We ran GGA-PBEsol on Zr4TiZn (space group P4/mmm) and found that its elastic constant C<sub>33</sub> is 132.8 GPa, its elastic constant C<sub>44</sub> is 44.77 GPa, its polycrystalline Poisson's ratio ν (Hill average) is 0.354, its isotropic aggregate V<sub>P</sub> is 4.703 km s⁻¹, its aggregate shear-wave velocity V<sub>S</sub> is 2.237 km s⁻¹ and its Θ<sub>D</sub> (elastic) is 276.5 K.
When ZrSiC<sub>2</sub> (space group #156) is calculated with GGA-PBEsol, the elastic constant C<sub>33</sub> is 226.0 GPa, the elastic constant C<sub>44</sub> is 32.50 GPa, the polycrystalline Poisson's ratio ν (Hill average) is 0.357, the isotropic aggregate V<sub>P</sub> is 7.200 km s⁻¹, the aggregate shear-wave velocity V<sub>S</sub> is 3.396 km s⁻¹ and the Θ<sub>D</sub> (elastic) is 481.7 K.